First-principles data

## rutile TiO2, P = 6 GPa
DFT (PBEsol) results
calculated min. direct gap: 1.882 eV
experiment: TiO2 (rutile, P42/mnm) at ambient pressure: smallest direct gap 3.2 eV

## MgLaYO4 (space group I4mm)
DFT (r2SCAN) results
calculated min. direct gap: 3.367 eV

## ordered MoS1.5Se0.5 (space group Pmm2)
rev-vdW-DF2 results
calculated min. direct gap: 1.163 eV

## CsLiNb2O6 (space group R3)
HSE06@PBE results
calculated min. direct gap: 5.932 eV

## Bi2InGaO6 (space group P-6m2)
DFT (r2SCAN) results
calculated min. direct gap: 2.262 eV

## ordered CsCl0.5Br0.5 (space group P4/mmm), biaxially strained by -1.5% in the (001) plane
GW (G0W0 from PBEsol) results
calculated min. direct gap: 7.240 eV

## cubic double perovskite Ba2ZnWO6, +2.4% [110] uniaxial strain, lateral dimensions fixed
WC results
calculated min. direct gap: 2.990 eV

## Ba2LaNbO6 (space group Fm-3m)
DFT (r2SCAN) results
calculated min. direct gap: 3.575 eV